Computed values

Q: What does vdW-DF2 give for a sheet of Y2CI2 (R-3m) (2 layers)?
A: The m<sub>e</sub>* is 0.34 m₀.

Task: estimate the HSE12 result for a (001)-cut slab of ordered Sc<sub>0.5</sub>Al<sub>0.5</sub>N (~8 Å slab cut parallel to {100} of the cubic parent structure, with In occupying the outermost Sc sites).
Answer: electron affinity (EA) 1.74 eV

Q: What does r2SCAN+D3(BJ)-ATM give for Ba2IrZnO6 (Fm-3m) (remark: not the ground state)?
A: The computed largest gap near E<sub>F</sub> is 0.400 eV and the computed gap between the highest occupied and lowest unoccupied levels is 0.400 eV.

Task: estimate the DFT (r2SCAN) result for a Fe-on-Si substitution in D88 Zr<sub>5</sub>Si<sub>3</sub> (on 1 of 12 sublattice sites).
Answer: D(E) averaged from about 0.4 eV below to about 0.4 eV above E<sub>F</sub> 0.574 states/eV per atom, spin polarization P close to the Fermi level 0.59 %, net spin magnetization integrated over the cell 2.633 μ_B and largest atomic spin magnetic moment 2.706 μ_B

Q: What does DFT (r2SCAN) give for a W-on-Lu substitution in zircon-type LuVO<sub>4</sub> (I4<sub>1</sub>/amd) (on 1 of 6 sublattice sites)?
A: The cell length a is 6.930 Å, the c lattice constant is 6.256 Å, the ⟨d<sub>NN</sub>⟩ (dopant site, 8-fold coordination) is 2.206 Å and the relative change in mean atomic volume is -1.836 %.

Task: estimate the SevenNet-0 (machine-learned potential) result for a (001) slab of RuNiGeSi (P2<sub>1</sub>) (slab thickness = 9.3 Å).
Answer: surface energy γ 1.07 J/m²

Q: What does HISS give for the (100) surface of LuPb2 (I4/mmm) (11.5 Å film) (remark: doubtful: it includes the strain energy of another functional's geometry)?
A: The surface energy γ is 0.72 J/m².

Q: What does DFT (r2SCAN) give for a (001) slab of CrNi<sub>2</sub> (I4/mmm) (slab thickness = 5.3 Å)?
A: The work function Φ is 4.35 eV.